DD-RSH-CAM run on scheelite LaNbO₄, W-on-Nb substitution finished: transition level ε(0/1-) measured from the VBM = 5.78 eV, transition level ε(0/1-) measured down from the CBM = 1.27 eV
r2SCAN with HSE06 band edges run on Cd₅OS₄ (I4̄m2, No. 119), Co-on-Cd substitution, at (0, 0, 0.22) on a 4e lattice site (remark: further charges may be stable) finished: transition level ε(2+/1+) measured from the VBM = 0.02 eV, transition level ε(2+/1+) measured down from the CBM = 1.73 eV
HSE run on orthorhombic MgGeN₂ (Pna2₁, No. 33), interstitial Ge (remark: further charges may be stable) finished: transition level ε(4+/2+) measured from the VBM = 2.02 eV, transition level ε(4+/2+) measured down from the CBM = 2.12 eV
r2SCAN with HSE06 band edges run on monoclinic wolframite ScNbO₄, Ti-on-Nb substitution (remark: further charges may be stable) finished: transition level ε(1+/1-) measured from the VBM = 1.12 eV, transition level ε(1+/1-) measured down from the CBM = 4.00 eV
HSE run on AgScSe₂ (P3̄m1, No. 164), Sc-on-Ag antisite defect (remark: further charges may be stable) finished: transition level ε(2+/1+) measured from the VBM = 1.16 eV, transition level ε(2+/1+) measured down from the CBM = 0.36 eV
HSE run on BaHf(PO₄)₂ (C2/m, No. 12), O vacancy, 4i Wyckoff site with reduced coordinates (0.31, 0, 0.9) (remark: further charges may be stable) finished: transition level ε(2+/0) measured from the VBM = 3.01 eV, transition level ε(2+/0) measured down from the CBM = 3.81 eV
r2SCAN with HSE06 band edges run on Mg₂ZnS₃ (Cc, No. 9), Zn-on-S antisite defect, Wyckoff position 4a (0.38, 0.08, 0.13) (remark: further charges may be stable) finished: transition level ε(4+/2+) measured from the VBM = 0.49 eV
HSE run on half-Heusler HfNiSn, N-on-Sn substitution finished: transition level ε(1+/0) measured from the VBM = 0.04 eV, transition level ε(1+/0) measured down from the CBM = 0.42 eV, transition level ε(0/1-) measured from the VBM = 0.17 eV, transition level ε(0/1-) measured down from the CBM = 0.29 eV
r2SCAN with HSE06 band edges run on Sc₂(SeO₃)₃ (P6₃/m, No. 176), C-on-O substitution, 12i Wyckoff site with reduced coordinates (0.17, 0.75, 0.58) (remark: further charges may be stable) finished: transition level ε(4+/2+) measured from the VBM = 1.33 eV, transition level ε(4+/2+) measured down from the CBM = 4.38 eV
PBE0 run on rhombohedral LaAlO₃, defect pair of a Mg-on-Al substitution and a H interstitial defect (remark: a level of Mg_Al–H_i may be missing) finished: transition level ε(2+/1+) measured from the VBM = 0.45 eV, transition level ε(1+/0) measured from the VBM = 0.57 eV, transition level ε(0/2-) measured from the VBM = 4.85 eV
HSE run on amorphous Si₃N₄, Os-on-Si substitution, avg. over sites (remark: this method failed its lab check in oxides; a learned potential made the glass; often metastable) finished: transition level ε(2+/1+) measured from the VBM = 0.02 eV, transition level ε(2+/1+) measured down from the CBM = 4.19 eV
DD-RSH-CAM run on rock-salt PbSe (Fm-3m), Se vacancy (remark: further charges may be stable) finished: transition level ε(2+/0) measured from the VBM = 0.33 eV, transition level ε(2+/0) measured down from the CBM = 0.19 eV
HSE run on Ru₂HfSi (Fm3̄m, No. 225), C-on-Si substitution finished: transition level ε(2-/3-) measured from the VBM = 0.43 eV, transition level ε(2-/3-) measured down from the CBM = 0.41 eV, transition level ε(3-/4-) measured from the VBM = 0.55 eV, transition level ε(3-/4-) measured down from the CBM = 0.28 eV
r2SCAN with HSE06 band edges run on two-layer pseudowollastonite (CaSiO3) (C2/c), C on O's site, site 8f at 0.11 0.31 0.75 (remark: further charges may be stable) finished: transition level ε(4+/3+) measured from the VBM = 0.63 eV
HSE run on In₃AlAs₄ (P4̄3m, No. 215), Al vacancy (remark: further charges may be stable) finished: transition level ε(3+/1+) measured from the VBM = 0.24 eV, transition level ε(3+/1+) measured down from the CBM = 0.79 eV, transition level ε(1+/2-) measured from the VBM = 0.74 eV, transition level ε(1+/2-) measured down from the CBM = 0.29 eV, transition level ε(2-/3-) measured from the VBM = 0.86 eV, transition level ε(2-/3-) measured down from the CBM = 0.17 eV
r2SCAN+rVV10 with HSE06 band edges run on BaMg2P2 (P-3m1), Mg on Ba's site (remark: further charges may be stable) finished: transition level ε(2+/0) measured from the VBM = 0.01 eV
r2SCAN with HSE06 band edges run on YB3O6 (Ibam), V on Y's site finished: transition level ε(2+/1+) measured from the VBM = 0.38 eV, transition level ε(2+/1+) measured down from the CBM = 6.55 eV, transition level ε(1+/0) measured from the VBM = 1.47 eV, transition level ε(1+/0) measured down from the CBM = 5.46 eV, transition level ε(0/1-) measured from the VBM = 3.61 eV, transition level ε(0/1-) measured down from the CBM = 3.32 eV
r2SCAN with HSE06 band edges run on tetragonal rutile SnO₂, Ni-on-Sn substitution finished: transition level ε(2+/0) measured from the VBM = 0.27 eV
r2SCAN+rVV10 with HSE06 band edges run on WOBr4 (I4), S on Br's site finished: transition level ε(0/1-) measured from the VBM = 1.14 eV, transition level ε(0/1-) measured down from the CBM = 0.67 eV
r2SCAN with HSE06 band edges run on MoFe₂P₁₂ (Pbcn, No. 60), P vacancy, 8d site (0.17, 0.02, 0.8) finished: transition level ε(0/1-) measured from the VBM = 0.57 eV, transition level ε(0/1-) measured down from the CBM = 0.07 eV
DD-RSH-CAM run on orthorhombic Ca₂Ge, interstitial Ge finished: transition level ε(1+/0) measured from the VBM = 0.26 eV, transition level ε(1+/0) measured down from the CBM = 0.42 eV, transition level ε(0/1-) measured from the VBM = 0.36 eV, transition level ε(0/1-) measured down from the CBM = 0.33 eV, transition level ε(1-/2-) measured from the VBM = 0.56 eV, transition level ε(1-/2-) measured down from the CBM = 0.13 eV
HSE run on monoclinic GeP (C2/m, No. 12), S-on-P substitution, 4i Wyckoff site with reduced coordinates (0.04, 0, 0.33) (remark: further charges may be stable) finished: transition level ε(1+/1-) measured from the VBM = 0.81 eV, transition level ε(1+/1-) measured down from the CBM = 0.30 eV
r2SCAN with HSE06 band edges run on Li₈TaNb₇O₂₄ (R3, No. 146), Ti-on-Nb substitution, 9b position, fractional coordinates 0.17, 0.83, 0.11 (remark: further charges may be stable) finished: transition level ε(2+/1-) measured from the VBM = 1.31 eV, transition level ε(2+/1-) measured down from the CBM = 3.73 eV
r2SCAN with HSE06 band edges run on ZrO2 (Pca21), Ru on Zr's site finished: transition level ε(1-/2-) measured from the VBM = 3.81 eV, transition level ε(1-/2-) measured down from the CBM = 1.68 eV, transition level ε(2-/4-) measured from the VBM = 4.43 eV, transition level ε(2-/4-) measured down from the CBM = 1.07 eV
HSE run on half-Heusler ScPdSb, N-on-Sb substitution (remark: further charges may be stable) finished: transition level ε(1-/2-) measured from the VBM = 0.24 eV, transition level ε(1-/2-) measured down from the CBM = 0.23 eV
r2SCAN with HSE06 band edges run on La6WO12 (R-3), Gd on La's site (remark: further charges may be stable; 4f levels left out) finished: transition level ε(2+/1+) measured from the VBM = 0.78 eV, transition level ε(1+/0) measured from the VBM = 0.90 eV
HSE run on 3R-MoS2 (R3m), Cl on S's site, site 3a at 0 0 0.42 finished: transition level ε(1+/0) measured from the VBM = 0.87 eV, transition level ε(1+/0) measured down from the CBM = 0.41 eV
DD-RSH-CAM run on K2ZrSi3O9 (P63/m), K vacancy (remark: further charges may be stable) finished: transition level ε(1+/0) measured from the VBM = 2.21 eV, transition level ε(1+/0) measured down from the CBM = 6.91 eV
HSE run on Ca5Bi3F (I4/mcm), F on Bi's site, site 8h at 0.34 0.84 0 (remark: further charges may be stable) finished: transition level ε(2+/0) measured from the VBM = 0.29 eV, transition level ε(2+/0) measured down from the CBM = 0.14 eV
HSE run on BaZn₂(PO₄)₂ (P2₁/c, No. 14), O vacancy, at (0.44, 0.65, 0.62) on a 4e lattice site (remark: further charges may be stable) finished: transition level ε(2+/0) measured from the VBM = 2.46 eV, transition level ε(2+/0) measured down from the CBM = 3.66 eV
r2SCAN with HSE06 band edges run on Hf₇ZrO₁₆ (P1, No. 1), N-on-O substitution, Wyckoff position 1a (0.68, 0.43, 0.3) (remark: further charges may be stable) finished: transition level ε(3+/1-) measured from the VBM = 1.62 eV, transition level ε(3+/1-) measured down from the CBM = 4.29 eV
HSE run on chalcopyrite CuInTe₂, In-on-Te antisite defect (remark: further charges may be stable) finished: transition level ε(0/1-) measured from the VBM = 0.64 eV, transition level ε(0/1-) measured down from the CBM = 0.39 eV